Simulation summary

NbNi2Al (P4/mmm), (110) surface, 13.7 Å film; hybrid DFT (HSE06) (remark: doubtful: it includes the strain energy of another functional's geometry); surface energy 2.1 J/m²
monoclinic Sn2PbK2Se4 (C2/m), (010) surface, 6.2 Å thin film; hybrid DFT (HSE06); surface energy 0.3 J/m²
tetragonal WVGeSi3 (P4mm), (110) surface, 4.5 Å thin film; DFT (PBEsol); surface energy 2.1 J/m²
orthorhombic IrNbB3 (Cmcm), (001) surface, 9.5 Å thin film; PET-MAD-S 1.6 (machine-learned potential); surface energy 2.4 J/m²